Compound  Space group  Case  Method  Remark  Result
amorphous SiO2 after drying, with 1.4 free OH/nm² and exposed, strained Si centers  -  F atom (bonded to Si of the surface; one of 2 alike) of reacted ClF3 (split into ClFO (with O from the slab, with no bond to the surface) and 2 × F (on Si)), 0.69 nm⁻² coverage  HSE06 ΔSCF on r2SCAN+rVV10 geometries  not checked against measurements; one small patch, and a learned potential made the glass; the surface is metastable, as it has a lower form; other products may be lower  core-level F 1s binding-energy shift (relative to F bonded to Cl in gaseous ClF3, the mean over its unlike such atoms) -0.68 eV
uncovered (110) face of molybdenum  -  F atom (bonded to C, and to Mo of the surface; F-C 1.45 Å, F-surface Mo 2.34 Å; one of 2 alike) of intact adsorbed hexafluorobutadiene, 0.89 nm⁻² coverage  RPBE ΔSCF on r2SCAN+rVV10 geometries  not checked against measurements; at best metastable, as a reacted form is lower  core-level F 1s binding-energy shift (relative to F bonded to C in gaseous C4F6, 1.31 Å from its heavy neighbour, after adding the adsorbate-free surface's work function) -4.34 eV
bare monoclinic HfO2(-111)  -  F atom (bonded to Mo, and to Hf of the surface; one of 3 alike) of intact adsorbed MoF6, coverage 0.76 per nm²  r2SCAN ΔSCF on r2SCAN+rVV10 geometries  not checked against measurements; at best metastable, as a reacted form is lower  core-level F 1s binding-energy shift (relative to F bonded to Mo in gaseous MoF6) -2.31 eV; initial-state part of the F 1s shift (relative to F bonded to Mo in gaseous MoF6) -1.13 eV; final-state (screening) part of the F 1s shift (relative to F bonded to Mo in gaseous MoF6) -1.18 eV
diamond-cubic Ge  Fd-3m  As on Ge's site next to interstitial F, at the measured lattice, charge 0, atom: F with 4 Ge at 2.02 to 2.52 Å, part of the defect  PBEsol ΔSCF on r2SCAN geometries  such values missed their lab check, which had only other elements; one k-point can split like atoms by about 0.3 eV  core-level F 1s binding-energy shift (relative to interstitial F at charge -1) 0.93 eV
4H-SiC(0001), with one OH on each top Si atom  -  F atom (bonded to B; accepting an H bond from O; one of 2 alike) of intact adsorbed BF3, coverage 1.02 per nm²  HSE06 ΔSCF on r2SCAN+rVV10 geometries  not checked against measurements; an idealized termination  core-level F 1s binding-energy shift (relative to F bonded to B in gaseous BF3) -3.70 eV
bare RuAl(110)  -  F atom (bonded to Si) of intact adsorbed SiF4, coverage 1.00 per nm²  r2SCAN ΔSCF on r2SCAN+rVV10 geometries  not checked against measurements; partly dissociated, with a bond stretched by over 18%; at best metastable, as a reacted form is lower  core-level F 1s binding-energy shift (relative to F bonded to Si in gaseous SiF4, after adding the adsorbate-free surface's work function) -4.27 eV; initial-state part of the F 1s shift (relative to F bonded to Si in gaseous SiF4, after adding the adsorbate-free surface's work function) -1.60 eV; final-state (screening) part of the F 1s shift (relative to F bonded to Si in gaseous SiF4, after adding the adsorbate-free surface's work function) -2.67 eV
uncovered (0001) face of ruthenium  -  F atom (bonded to N; one of 3 alike) of intact adsorbed NF3, 0.99 nm⁻² coverage  PBEsol ΔSCF on r2SCAN+rVV10 geometries  not checked against measurements; at best metastable, as a reacted form is lower  core-level F 1s binding-energy shift (relative to F bonded to N in gaseous NF3, after adding the adsorbate-free surface's work function) -4.14 eV
pristine surface of amorphous InGaZnO4  -  F atom (in a molecule with no bond to the surface; bonded to Cl; 2.0 Å above the adsorbate-free surface's top heavy atom) of intact adsorbed ClF3, 0.86 nm⁻² coverage  HSE06 ΔSCF on r2SCAN+rVV10 geometries  not checked against measurements; one small patch, and a learned potential made the glass; partly dissociated, with a bond stretched by over 18%; at best metastable, as a reacted form is lower; less sure, as electrons probably drifted into a level that the hole pulls down; a charge-transfer final state, so the main line may lie higher  core-level F 1s binding-energy shift (relative to F bonded to Cl in gaseous ClF3, 1.61 Å from its heavy neighbour) -4.06 eV
clean (100)-oriented MgO surface  -  F atom (bonded to Mg of the surface) of reacted CF2 (split into CO (with O from the slab, on Mg) and 2 × F (on Mg)), 0.71 nm⁻² coverage  HSE06 ΔSCF on r2SCAN+rVV10 geometries  not checked against measurements; other products may be lower  core-level F 1s binding-energy shift (relative to F bonded to C in gaseous CF2) -8.75 eV
Si(100)-(2×1), with one Cl on each dimer atom  -  F atom (bonded to Hf; F-Hf 1.88 Å; one of 3 alike) of intact adsorbed HfF4, coverage 0.85 per nm²  HSE06 ΔSCF on r2SCAN+rVV10 geometries  not checked against measurements; at best metastable, as a reacted form is lower  core-level F 1s binding-energy shift (relative to F bonded to Hf in gaseous HfF4) -2.17 eV
AlN(10-10), with one NH2 on each top Al and one H on each top N  -  F atom (no bond to the surface; accepting 3 H bonds from N) of reacted HF (split into F (with no bond to the surface) and H (on N)), coverage 1.08 per nm²  HSE06 ΔSCF on r2SCAN+rVV10 geometries  not checked against measurements; other products may be lower  core-level F 1s binding-energy shift (relative to F bonded to H in gaseous HF) -7.65 eV
hafnon (HfSiO4)  -  complex formed by fluorine replacing oxygen and a hydrogen interstitial defect, charge 0, atom: F with 1 Si at 2.10 Å, 2 Hf at 2.17 to 2.25 Å and 6 O at 2.35 to 2.72 Å, part of the defect  HSE06 ΔSCF on r2SCAN geometries  such values missed their lab check, which had only other elements  core-level F 1s binding-energy shift (relative to F on O's site at charge +1) -3.10 eV
clean (0001) face of Al2O3 in the alpha phase  -  F atom (bonded to Mo; F-Mo 1.83 Å; one of 3 alike) of intact adsorbed MoF6, 0.73 nm⁻² coverage  HSE06 ΔSCF on r2SCAN+rVV10 geometries  not checked against measurements; partly dissociated, with a bond stretched by over 18%; at best metastable, as a reacted form is lower; a bond of the surface opens; less sure, as electrons probably drifted into a level that the hole pulls down  core-level F 1s binding-energy shift (relative to F bonded to Mo in gaseous MoF6) -2.53 eV
bare NiSi(010), in the setting Pnma, whose b is the shortest axis  -  F atom (bonded to N; one of 3 alike) of intact adsorbed NF3, coverage 0.89 per nm²  RPBE ΔSCF on r2SCAN+rVV10 geometries  not checked against measurements; the thin slab distorts; the surface is metastable, as it has a lower form; at best metastable, as a reacted form is lower  core-level F 1s binding-energy shift (relative to F bonded to N in gaseous NF3, after adding the adsorbate-free surface's work function) -3.70 eV
pristine (001) facet of C54-type TiSi2  -  F atom (bonded to C; F-C 1.35 Å; one of 3 alike) of intact adsorbed hexafluoroacetylacetone (enol), 0.64 nm⁻² coverage  RPBE ΔSCF on r2SCAN+rVV10 geometries  not checked against measurements; the thin slab distorts; the surface is metastable, as it has a lower form  core-level F 1s binding-energy shift (relative to F bonded to C in gaseous Hhfac, 1.32 Å from its heavy neighbour, after adding the adsorbate-free surface's work function) -2.53 eV
uncovered (110) face of tungsten  -  F atom (in F4Mo; bonded to Mo, and to W of the surface; one of 3 alike) of reacted MoF6 (split into F4Mo (on W) and 2 × F (on W)), 0.88 nm⁻² coverage  r2SCAN ΔSCF on r2SCAN+rVV10 geometries  not checked against measurements; other products may be lower  core-level F 1s binding-energy shift (relative to F bonded to Mo in gaseous MoF6, after adding the adsorbate-free surface's work function) -3.80 eV; initial-state part of the F 1s shift (relative to F bonded to Mo in gaseous MoF6, after adding the adsorbate-free surface's work function) -1.00 eV; final-state (screening) part of the F 1s shift (relative to F bonded to Mo in gaseous MoF6, after adding the adsorbate-free surface's work function) -2.80 eV
uncovered (111) face of copper  -  F atom (bonded to 3 Cu of the surface) of reacted GeF4 (split into F3Ge (on Cu) and F (on Cu)), 1.14 nm⁻² coverage  RPBE ΔSCF on r2SCAN+rVV10 geometries  not checked against measurements; other products may be lower  core-level F 1s binding-energy shift (relative to F bonded to Ge in gaseous GeF4, after adding the adsorbate-free surface's work function) -5.96 eV
clean (110)-oriented NiAl surface  -  F atom (bonded to Ti, and to Al of the surface; one of 3 alike) of intact adsorbed TiF4, 1.08 nm⁻² coverage  RPBE ΔSCF on r2SCAN+rVV10 geometries  not checked against measurements  core-level F 1s binding-energy shift (relative to F bonded to Ti in gaseous TiF4, after adding the adsorbate-free surface's work function) -2.95 eV
uncovered (111) face of iridium  -  F atom (bonded to C) of intact adsorbed CF, 0.98 nm⁻² coverage  r2SCAN ΔSCF on r2SCAN+rVV10 geometries  not checked against measurements  core-level F 1s binding-energy shift (relative to F bonded to H in gaseous HF, after adding the adsorbate-free surface's work function) -3.08 eV; initial-state part of the F 1s shift (relative to F bonded to H in gaseous HF, after adding the adsorbate-free surface's work function) 1.98 eV; final-state (screening) part of the F 1s shift (relative to F bonded to H in gaseous HF, after adding the adsorbate-free surface's work function) -5.06 eV
β-Si3N4 (0001) with surface densities of 6.0 nm⁻² for NH2 and 6.0 nm⁻² for NH  -  F atom (bonded to Ti; one of 2 alike) of intact adsorbed TiF4, 0.67 nm⁻² coverage  HSE06 ΔSCF on r2SCAN+rVV10 geometries  not checked against measurements  core-level F 1s binding-energy shift (relative to F bonded to Ti in gaseous TiF4) -4.10 eV
bare Co(0001)  -  F atom (bonded to 3 Co of the surface; one of 3 alike) of reacted NF3 (split into N (on Co) and 3 × F (on Co)), coverage 1.19 per nm²  PBEsol ΔSCF on r2SCAN+rVV10 geometries  not checked against measurements; other products may be lower  core-level F 1s binding-energy shift (relative to F bonded to N in gaseous NF3, after adding the adsorbate-free surface's work function) -5.85 eV
fully oxygen-covered TiN(111), with the O adatoms extending the N sublattice and a third of them carrying H  -  F atom (bonded to Ti of the surface; one of 2 alike) of reacted SF6 (split into F4S (with no bond to the surface) and 2 × F (on Ti)), 1.08 nm⁻² coverage  r2SCAN ΔSCF on r2SCAN+rVV10 geometries  not checked against measurements; an idealized termination; other products may be lower  core-level F 1s binding-energy shift (relative to F bonded to S in gaseous SF6, after adding the adsorbate-free surface's work function) -6.65 eV; initial-state part of the F 1s shift (relative to F bonded to S in gaseous SF6, after adding the adsorbate-free surface's work function) -3.37 eV; final-state (screening) part of the F 1s shift (relative to F bonded to S in gaseous SF6, after adding the adsorbate-free surface's work function) -3.28 eV
clean m-ZrO2(-111)  -  F atom (bonded to Zr of the surface) of reacted hexafluorobutadiene (split into C4F4 (on O and Zr) and 2 × F (on Zr)), 0.75 nm⁻² coverage  r2SCAN ΔSCF on r2SCAN+rVV10 geometries  not checked against measurements; other products may be lower  core-level F 1s binding-energy shift (relative to F bonded to C in gaseous C4F6, 1.31 Å from its heavy neighbour) -5.99 eV; initial-state part of the F 1s shift (relative to F bonded to C in gaseous C4F6, 1.31 Å from its heavy neighbour) -3.88 eV; final-state (screening) part of the F 1s shift (relative to F bonded to C in gaseous C4F6, 1.31 Å from its heavy neighbour) -2.11 eV
CaF2  Fm-3m  vacancy of F, charge -1, atom: F with 4 Ca at 2.30 to 2.39 Å, 2.8 Å from the defect  r2SCAN ΔSCF  such values missed their lab check, which had only other elements  core-level F 1s binding-energy shift (relative to the perfect crystal) -1.01 eV; initial-state part of the F 1s shift (relative to the perfect crystal) -0.65 eV; final-state (screening) part of the F 1s shift (relative to the perfect crystal) -0.36 eV